transition-state theory on HSE06-D3(BJ)//r²SCAN+rVV10 predicts that the reaction N-H* + Ru(tmm)(CO)3 → N-Ru(CO)3(tmm·H)* (Ru(tmm)(CO)3 = tricarbonyl(trimethylenemethane)ruthenium) on Si(100)-(2×1), with one NH2 and one H on each dimer, and every NH2 on the same side of the row (1.18 nm² cell, gas at 10 Pa) (remark: r2SCAN+rVV10 missed its lab check on sticking probabilities; the saddle may be that of another motion; with estimated vibrations) has a Arrhenius activation energy of the reaction from the adsorbed state (250 °C) of 1.16 eV, a log10 of the rate constant of the reaction from the adsorbed state in s⁻¹ (250 °C) of 0.6, a log10 of the reverse rate constant in s⁻¹ (250 °C) of 6.6 and a log10 of the forward rate per site in s⁻¹, ignoring the reverse reaction (250 °C) of -7.7.
rev-vdW-DF2//r²SCAN+rVV10 predicts that the reaction [C2H5O]* + MoCl5 → Cl* + [C2H5O]MoCl4 at a full inhibitor layer of ethanol (bound by EtOH + OH* → C2H5O* + H2O; 3.4 per nm²), less one molecule per cell, on amorphous WO3 with 4.1 OH/nm² (model of the native oxide on W) (surface cell area 1.46 nm²) (remark: not checked against measurements; a higher saddle may lie on the way; a lower path may exist; an unconfirmed saddle; one patch of a glass that a learned potential made) has a transition-state energy (relative to the separated reactants) of 0.91 eV and an activation barrier (from the adsorbed state) of 1.77 eV.
rev-vdW-DF2//r²SCAN+rVV10 gives the reaction [C6H13S]* + MoO2Cl2 → Cl* + [C6H13S]MoO2Cl* at a full inhibitor layer of hexanethiol (bound by HexSH → C6H13S* + ½ H2; 5.9 per nm²) on bare Mo(110) slab (surface cell area 1.54 nm²) (remark: not checked against measurements; other bonds change too) a reaction energy (from the separated reactants to the adsorbed products) of -2.40 eV and a reaction energy (from the separated reactants to the separated products) of 0.96 eV.
optB88-vdW//r²SCAN+rVV10 gives MoCl5 adsorbed on a full inhibitor layer of (dimethylamino)dimethyl(3,3,3-trifluoropropyl)silane (bound by SiMe2(C2H4CF3)(NMe2) + H* → SiC5H10F3* + C2H7N; 2.1 per nm²), less one molecule per cell, on amorphous SiO2 with 4.1 OH per nm² (1.45 nm² cell) (remark: not checked against measurements; one patch of a glass that a learned potential made; the slab has a lower form) a molecular adsorption energy (negative if bound) of -1.04 eV.
transition-state theory on optB88-vdW//r²SCAN+rVV10 gives the reaction RuCpEt(CO)2 → Ru(C5H5)(CO)2* + Et* (RuCpEt(CO)2 = dicarbonyl(cyclopentadienyl)(ethyl)ruthenium) at a full inhibitor layer of butanethiol (bound by BuSH → C4H9S* + ½ H2; 5.6 per nm²) on clean (100)-oriented TiN surface (lateral cell area 1.78 nm², under 10 Pa of gas) (remark: not checked against measurements; from a constrained structure, not a true saddle; its electronic state is in doubt; the final products' energy is unknown; the reference layer relaxed to a lower form; with estimated vibrations) a log10 of the net rate per site in s⁻¹, ignoring competing reactions (150 °C) of -62.0, a log10 of the net rate per site in s⁻¹, ignoring competing reactions (250 °C) of -50.3 and a log10 of the net rate per site in s⁻¹, ignoring competing reactions (350 °C) of -42.2.
transition-state theory on rev-vdW-DF2//r²SCAN+rVV10 gives the reaction O-H* + MoO2Cl2 → O-MoO2Cl* + HCl at a full inhibitor layer of (dimethylamino)dimethyl(octyl)silane (bound by SiMe2(nOct)(NMe2) + H* → SiC10H23* + C2H7N; 2.7 per nm²) on amorphous Al2O3 surface bearing 7.2 OH groups per nm² (lateral cell area 1.11 nm², under 10 Pa of gas) (remark: not checked against measurements; an unconfirmed saddle; one patch of a glass that a learned potential made; the slab has a lower form; with estimated vibrations) a Arrhenius activation energy of the reaction from the adsorbed state (400 °C) of 1.38 eV, a log10 of the rate constant of the reaction from the adsorbed state in s⁻¹ (400 °C) of 0.4 and a log10 of the reaction probability per collision (400 °C) of -12.8.
transition-state theory on r²SCAN+rVV10 predicts that MoCl5 adsorbed on a full inhibitor layer of (dimethylamino)trimethylsilane (bound by SiMe3(NMe2) + H* → SiC3H9* + C2H7N; 3.1 per nm²), less one molecule per cell, on hydroxylated monoclinic HfO2(-111), with 2.3 terminal OH and 2.3 bridging OH per nm² (1.31 nm² cell, gas at 10 Pa) (remark: not checked against measurements; the reference layer relaxed to a lower form; with estimated vibrations) has a log10 of the equilibrium fractional coverage by the intact molecule, ignoring reactions (400 °C) of -5.1.
r²SCAN+rVV10 predicts that the reaction Hf(NMe2)4 → C8H23HfN4* + H* (by C-H scission; Hf(NMe2)4 = tetrakis(dimethylamido)hafnium) at a full inhibitor layer of acetone (bound by acetone → C3H5O* + ½ H2; 4.7 per nm²), less one molecule per cell, on bare W(110) slab (surface cell area 1.48 nm²) (remark: not checked against measurements) has a transition-state energy (relative to the separated reactants) of -0.16 eV, an activation barrier (from the adsorbed state) of 0.79 eV, a shift of the transition-state energy by the inhibitor (inhibited less uninhibited surface, each at its best site) of 3.46 eV and a reaction energy (from the separated reactants to the adsorbed products) of -0.79 eV.